DFT results

| Compound | Case | Functional | Remark | Result |
|---|---|---|---|---|
| the aqueous cleavage of the Si-N bond of Si(OSiH3)2(NH2)-NHSiH3 (a cluster model of silicon oxynitride) by HF2⁻ | 3 further explicit waters, etchant at 1 mol/L, associative path | B3LYP-D4/C-PCM | this method missed its lab check; probably overstates the barrier, as another protonated group would leave first; ωB97M-V's Si-N barriers are far below those from measured etch rates | rise in G at 25 °C evaluated between the same two points as the ωB97M-V barrier 40.5 kJ/mol |
| zinc blende Si0.5Ge0.5 | substitutional N impurity at the Si site (N_Si), an ordered alloy, charge 0, spin 1/2, about Td symmetry, nucleus: Si with 4 Ge at 2.39 to 2.44 Å, 2.44 Å from the atom with the most spin, mean of 12 alike | HSE06 | - | net spin within the atom's Voronoi cell 0.016 electrons; site-projected net spin of s character (PAW sphere) 0.001 electrons; Np↑ − Np↓ in the atom's PAW sphere 0.001 electrons; d-projected spin magnetization within the atom's PAW sphere 0.001 electrons |
| methylated amorphous SiO2 with 2.8 Si-CH3/nm² and 1.4 OH/nm² (model of SiOCH) | reaction O-H* + RuO4 → O-RuO3(OH)*, 1.45 nm² of surface per supercell | rev-vdW-DF2//r2SCAN+rVV10 | not checked against measurements; one patch of a glass that a learned potential made; the slab may have a lower form | reaction energy with the products still adsorbed, referenced to the separated reactants 0.69 eV |
| AlCl adsorbed on Al-terminated θ-CuAl2(001) | - | detailed balance with unit sticking on r2SCAN+rVV10//rev-vdW-DF2 | the same calculation in rev-vdW-DF2 missed its lab check on binding energies | desorption rate constant at 200 °C, log10(k/s⁻¹) -4.6; desorption rate constant at 300 °C, log10(k/s⁻¹) -1.0; desorption rate constant at 400 °C, log10(k/s⁻¹) 1.4 |